First-principles data

When an O atom (bonded to 1 Ga and 2 Zn; 3.94 Å from the defect) at an O vacancy (charge +2; the missing O was bonded to 1 In, 1 Ga and 1 Zn; nearest metals Zn at 2.5 Å, In at 2.8 Å, Ga at 2.9 Å, Ga at 3.2 Å and Zn at 3.3 Å) in amorphous mixed oxide of indium, gallium and zinc in the atomic proportions 1:2:1 is calculated with r²SCAN (remark: not checked against measurements; a learned potential made the glass; without the cell's charged background, about 0.2 eV higher per unit of positive charge; with the core hole its sign may differ), the ΔEB(O 1s, initial state) with respect to the pristine-film O average is -0.57 eV and the initial-state ΔBE(O 1s) vs. the same atom without the defect is -0.01 eV.
When an O atom (bonded to 2 Ga and 1 Zn; to 2 Ga without the defect; 3.46 Å from the defect) at an O vacancy holding one H (charge -1; as H on metal; the missing O was bonded to 2 Ga and 1 Zn; nearest metals Ga at 1.8 Å, Ga at 1.9 Å, Ga at 3.1 Å, Ga at 3.1 Å and Zn at 3.3 Å) in a-Ga-Zn-O (cation ratio Ga:Zn = 2:1) is calculated with r²SCAN (remark: not checked against measurements; a learned potential made the glass; metals trap two of the electrons; without the cell's charged background, about 0.2 eV higher per unit of positive charge; with the core hole its sign may differ), the ΔEB(O 1s, initial state) with respect to the pristine-film O average is 0.03 eV and the initial-state ΔBE(O 1s) vs. the same atom without the defect is 0.34 eV.